Computed values

Mg2ScSn (space group P4/mmm), at 2 GPa; r2SCAN meta-GGA (remark: without LO-TO splitting); highest-frequency Γ mode without LO–TO splitting: 288 cm⁻¹
K2HfNbO6 (space group Fm-3m); SCAN; DOS near EF (about ±0.2 eV): 0.511 states/eV per atom